Calculated properties

Calculations on As5Te4 (#164) with r2SCAN meta-GGA yield a charge-current spin polarization P_j (majority spin positive) of 0.00 %, a smallest principal plasma frequency of 5.24 eV, a free-carrier plasma frequency along the direction where it is highest of 6.60 eV, a ρλ figure of merit of 13.4 10⁻¹⁶ Ω m², a ρλ figure of merit along the optimum axis of 12.1 10⁻¹⁶ Ω m² and a resistivity scaling figure of merit ρ_0 × λ (worst axis) of 17.0 10⁻¹⁶ Ω m².
With r2SCAN meta-GGA, we obtain for ordered Ta0.5Nb0.5N (#174) a charge-current spin polarization P_j (majority spin positive) of 0.00 %, a smallest principal plasma frequency of 2.79 eV, a free-carrier plasma frequency along the direction where it is highest of 2.95 eV, a ρλ figure of merit of 39.7 10⁻¹⁶ Ω m², a ρλ figure of merit along the optimum axis of 35.5 10⁻¹⁶ Ω m² and a resistivity scaling figure of merit ρ_0 × λ (worst axis) of 42.2 10⁻¹⁶ Ω m².
Calculations on Cu2Ag2Sn (#83) with r²SCAN+rVV10 yield a charge-current spin polarization P_j (majority spin positive) of 0.00 %, a square root of the Fermi-surface average of v_F² of 10.74 10⁵ m/s, a smallest principal plasma frequency of 6.95 eV, a ρλ figure of merit of 11.2 10⁻¹⁶ Ω m², a ρλ figure of merit along the optimum axis of 11.2 10⁻¹⁶ Ω m² and a resistivity scaling figure of merit ρ_0 × λ (worst axis) of 11.3 10⁻¹⁶ Ω m².
Calculations on Cu6AgAu6 (#139) with r2SCAN meta-GGA yield a charge-current spin polarization P_j (majority spin positive) of 0.00 %, a smallest principal plasma frequency of 7.34 eV, a free-carrier plasma frequency along the direction where it is highest of 7.93 eV, a ρλ figure of merit of 9.3 10⁻¹⁶ Ω m², a ρλ figure of merit along the optimum axis of 8.5 10⁻¹⁶ Ω m² and a resistivity scaling figure of merit ρ_0 × λ (worst axis) of 11.6 10⁻¹⁶ Ω m².
With r2SCAN meta-GGA, we obtain for Ag3Au2In (#12) a charge-current spin polarization P_j (majority spin positive) of 0.00 %, a smallest principal plasma frequency of 7.50 eV, a free-carrier plasma frequency along the direction where it is highest of 8.56 eV, a ρλ figure of merit of 9.8 10⁻¹⁶ Ω m², a ρλ figure of merit along the optimum axis of 8.9 10⁻¹⁶ Ω m² and a resistivity scaling figure of merit ρ_0 × λ (worst axis) of 11.3 10⁻¹⁶ Ω m².
Calculations on Sb2O3Cl3 (#155) with r²SCAN+rVV10 yield a charge-current spin polarization P_j (majority spin positive) of 0.00 %, a square root of the Fermi-surface average of v_F² of 2.71 10⁵ m/s, a smallest principal plasma frequency of 0.82 eV, a ρλ figure of merit of 42.7 10⁻¹⁶ Ω m², a ρλ figure of merit along the optimum axis of 30.8 10⁻¹⁶ Ω m² and a resistivity scaling figure of merit ρ_0 × λ (worst axis) of 189.4 10⁻¹⁶ Ω m².
With r2SCAN meta-GGA, we obtain for ordered Hf0.5Zr0.5N (#166) a charge-current spin polarization P_j (majority spin positive) of 0.00 %, a smallest principal plasma frequency of 7.08 eV, a free-carrier plasma frequency along the direction where it is highest of 8.14 eV, a ρλ figure of merit of 7.9 10⁻¹⁶ Ω m², a ρλ figure of merit along the optimum axis of 7.5 10⁻¹⁶ Ω m² and a resistivity scaling figure of merit ρ_0 × λ (worst axis) of 9.1 10⁻¹⁶ Ω m².
With r²SCAN+rVV10, we obtain for TiWO4 (#12) a charge-current spin polarization P_j (majority spin positive) of 0.00 %, a square root of the Fermi-surface average of v_F² of 2.13 10⁵ m/s, a smallest principal plasma frequency of 1.48 eV, a ρλ figure of merit of 36.5 10⁻¹⁶ Ω m², a ρλ figure of merit along the optimum axis of 27.6 10⁻¹⁶ Ω m² and a resistivity scaling figure of merit ρ_0 × λ (worst axis) of 44.8 10⁻¹⁶ Ω m².
With r2SCAN meta-GGA, we obtain for In3S4 (Cmmm) a charge-current spin polarization P_j (majority spin positive) of 0.00 %, a smallest principal plasma frequency of 3.84 eV, a free-carrier plasma frequency along the direction where it is highest of 4.29 eV, a ρλ figure of merit of 31.7 10⁻¹⁶ Ω m², a ρλ figure of merit along the optimum axis of 29.3 10⁻¹⁶ Ω m² and a resistivity scaling figure of merit ρ_0 × λ (worst axis) of 35.4 10⁻¹⁶ Ω m².
With r2SCAN meta-GGA, we obtain for Y4SbTe3 (P-3m1) a charge-current spin polarization P_j (majority spin positive) of 0.00 %, a smallest principal plasma frequency of 2.02 eV, a free-carrier plasma frequency along the direction where it is highest of 3.26 eV, a ρλ figure of merit of 29.5 10⁻¹⁶ Ω m², a ρλ figure of merit along the optimum axis of 24.9 10⁻¹⁶ Ω m² and a resistivity scaling figure of merit ρ_0 × λ (worst axis) of 47.0 10⁻¹⁶ Ω m².
Calculations on CsHg2F6 (#225) with r2SCAN meta-GGA yield a charge-current spin polarization P_j (majority spin positive) of 0.00 %, a smallest principal plasma frequency of 2.82 eV, a free-carrier plasma frequency along the direction where it is highest of 2.82 eV, a ρλ figure of merit of 29.4 10⁻¹⁶ Ω m², a ρλ figure of merit along the optimum axis of 29.4 10⁻¹⁶ Ω m² and a resistivity scaling figure of merit ρ_0 × λ (worst axis) of 29.4 10⁻¹⁶ Ω m².
With r2SCAN meta-GGA, we obtain for AgZn3 (Pmm2) a charge-current spin polarization P_j (majority spin positive) of 0.00 %, a smallest principal plasma frequency of 8.55 eV, a free-carrier plasma frequency along the direction where it is highest of 8.81 eV, a ρλ figure of merit of 9.5 10⁻¹⁶ Ω m², a ρλ figure of merit along the optimum axis of 9.5 10⁻¹⁶ Ω m² and a resistivity scaling figure of merit ρ_0 × λ (worst axis) of 9.7 10⁻¹⁶ Ω m².